When zinc blende AlN co-doped with 16.7% Ga and 16.7% Lu on the cation sites (zero pressure, one Al$_{32}$Ga$_8$Lu$_8$N$_{48}$ SQS) is calculated with GGA-PBEsol (remark: not checked against measurements), the a-axis lattice constant is 4.512 Å.